{"formula": "sodium calcium hafnium telluride (Na2CaHfTe4)", "sg": "P2/m", "case": "-2.4% biaxial strain in the (001) plane", "xc": "PET-OMAD-S (machine-learned potential)", "atomic volume [Å3/atom]": 28.8}
{"formula": "TiTaW2", "sg": "F-43m", "xc": "r2SCAN meta-GGA", "atomic volume [Å3/atom]": 16.4}